interphase-boundary diffusion of Ar along coincidence-matched Rh(111)/Al-terminated α-Al₂O₃(0001), 3:1 coincidence cell, rotation angle 30°, Al₂O₃ strained by -2.2% and -2.2%; RPBE (remark: the same calculation in r2SCAN missed its lab check; an idealized interface; the cell's two interfaces act on each other across the thin layer); substitutional Ar energy relative to the most stable Ar site there: 1.22 eV; energy of the Ar–vacancy complex on Rh sites above the most stable Ar configuration there: 0.00 eV